1. hydrogenated amorphous silicon carbide (SiC:H) with 42% H (modelled as Si40C44H60), reaction Si-CH3 + NH3 → Si-NH2 + CH4 of one molecule with one Si-CH3 bond, at one 1.86 Å bond picked for a low product, with the attacked Si bonded to 4 C, and the leaving C to 3 H and 1 Si at angles of 107°, 113° and 114° to the bond: PBE0-D3(BJ) on r²SCAN+rVV10 geometries (remark: not checked against measurements; the glass is a bond-switching model) insertion energy of the intact molecule from the gas phase to a site beside the bond in the empty glass 0.32 eV
2. OSG (SiCOH) with a Si-CH2-Si to Si-O-Si ratio of 1:3 (Si32C16O48H32 cell), reaction Si-O + H2O → Si-OH + H-O of one molecule with one Si-O bond, at one 1.63 Å bond picked as typical, with the attacked Si bonded to 2 O and 2 C, and the leaving O to 2 Si at an angle of 145° to the bond: r²SCAN on r²SCAN+rVV10 geometries (remark: not checked against measurements; the glass is a bond-switching model) insertion energy of the intact molecule from the gas phase to a site beside the bond in the empty glass -0.39 eV
3. amorphous SiO2 with one OH group per six Si atoms (Si36O75H6 model), reaction Si-O + HF → Si-F + H-O of one molecule with one Si-O bond, at one 1.62 Å bond picked as typical, with the attacked Si bonded to 4 O, and the leaving O to 2 Si at an angle of 131° to the bond: rev-vdW-DF2 on r²SCAN+rVV10 geometries (remark: not checked against measurements; the glass is a bond-switching model) insertion energy of the intact molecule from the gas phase to a site beside the bond in the empty glass 0.32 eV
4. non-crystalline SiO2, reaction Si-O + H2S → Si-SH + H-O of one molecule with one Si-O bond, at one 1.64 Å bond picked for a low product, with the attacked Si bonded to 4 O, and the leaving O to 2 Si at an angle of 128° to the bond: PBE0-D3(BJ) on r²SCAN+rVV10 geometries (remark: not checked against measurements; a learned potential made the glass) insertion energy of the intact molecule from the gas phase to a site beside the bond in the empty glass -0.40 eV
5. H-containing amorphous SiBCN (8 at.% H, simulated as Si28B24N54C8H10), reaction Si-C + NH3 → Si-NH2 + H-C of one molecule with one Si-C bond, at one 1.82 Å bond picked as typical, with the attacked Si bonded to 3 N and 1 C, and the leaving C to 2 B and 2 Si at angles of 104°, 111° and 119° to the bond: r²SCAN+rVV10 (remark: not checked against measurements; the glass is a bond-switching model; other bonds change too; this glass's gap and easiest reactions may be those of defects) insertion energy of the intact molecule from the gas phase to a site beside the bond in the empty glass 8.32 eV
6. hydrogenated amorphous silicon carbonitride (SiCN:H) with 39% H (modelled as Si36N22C28H54), reaction Si-H + H2S → Si-SH + H2 of one molecule with one Si-H bond, at one 1.5 Å bond picked for a low product, with the attacked Si bonded to 1 H, 1 N and 2 C, and the leaving H to 1 Si: rev-vdW-DF2 on r²SCAN+rVV10 geometries (remark: not checked against measurements; the glass is a bond-switching model) insertion energy of the intact molecule from the gas phase to a site beside the bond in the empty glass -0.44 eV
7. organosilicate glass (SiCOH) with two methyl groups to three Si (modelled as Si27C18O45H54), reaction Si-O + H2O → Si-OH + H-O of one molecule with one Si-O bond, at one 1.63 Å bond picked as typical, with the attacked Si bonded to 3 O and 1 C, and the leaving O to 2 Si at an angle of 145° to the bond: r²SCAN on r²SCAN+rVV10 geometries (remark: not checked against measurements; the glass is a bond-switching model) insertion energy of the intact molecule from the gas phase to a site beside the bond in the empty glass -0.31 eV
8. non-crystalline Si4O5N2, reaction Si-N + H2O → Si-OH + H-N of one molecule with one Si-N bond, at one 1.76 Å bond picked as typical, with the attacked Si bonded to 3 O and 1 N, and the leaving N to 3 Si at angles of 111° and 119° to the bond: rev-vdW-DF2 on r²SCAN+rVV10 geometries (remark: not checked against measurements; a learned potential made the glass) insertion energy of the intact molecule from the gas phase to a site beside the bond in the empty glass -0.25 eV
9. fluorosilicate glass (SiOF) with 7% F (modelled as Si36F8O68), reaction Si-F + H2O → Si-OH + HF of one molecule with one Si-F bond, at one 1.58 Å bond picked as typical, with the attacked Si bonded to F at 1.58, O at 1.60, O at 1.61 and O at 1.61 Å, and the leaving F to 1 Si: PBE0-D3(BJ) on r²SCAN+rVV10 geometries (remark: not checked against measurements; the glass is a bond-switching model) insertion energy of the intact molecule from the gas phase to a site beside the bond in the empty glass 0.06 eV
10. amorphous SiOCN with 11% H (modelled as Si40O40N18C10H14), reaction Si-O + NH3 → Si-NH2 + H-O of one molecule with one Si-O bond, at one 1.65 Å bond picked for a low transition state and for a low product, with the attacked Si bonded to 2 O and 2 N, and the leaving O to 2 Si at an angle of 134° to the bond: r²SCAN on r²SCAN+rVV10 geometries (remark: not checked against measurements; the glass is a bond-switching model) insertion energy of the intact molecule from the gas phase to a site beside the bond in the empty glass -0.43 eV
11. hydrogenated amorphous silicon carbonitride (SiCN:H) with 21% H (modelled as Si46N32C26H28), reaction Si-H + HF → Si-F + H2 of one molecule with one Si-H bond, at one 1.47 Å bond picked for a low transition state, with the attacked Si bonded to 1 H, 2 N and 1 C, and the leaving H to 1 Si: r²SCAN+rVV10 (remark: not checked against measurements; the glass is a bond-switching model; this glass's gap and easiest reactions may be those of defects) insertion energy of the intact molecule from the gas phase to a site beside the bond in the empty glass -0.20 eV
12. non-crystalline Si2N2O, reaction Si-N + H2O → Si-OH + H-N of one molecule with one Si-N bond, at one 1.75 Å bond picked as typical, with the attacked Si bonded to 1 O and 3 N, and the leaving N to 3 Si at angles of 87° and 134° to the bond: r²SCAN+rVV10 (remark: not checked against measurements; a learned potential made the glass; other bonds change too) insertion energy of the intact molecule from the gas phase to a site beside the bond in the empty glass 0.12 eV